Calculations on Ag1 In1 Re2 (space group P4/mmm, #123) (same cell size and shape as Re₂AgAl) with DFT-r2SCAN yield an electronic DOS in a window of about ±0.2 eV centered on the Fermi energy of 0.842 states/eV per atom and a mean Fermi speed of 4.145 10⁵ m/s.